Computed values

At the ωB97X-D3(BJ) level, gaseous Sc(iPr)Cl2⁺ (doublet, rearranged, cation of: dichloro(isopropyl)scandium) shows a shortest Sc–C distance of 2.348 Å and a shortest Sc–Cl distance of 2.218 Å.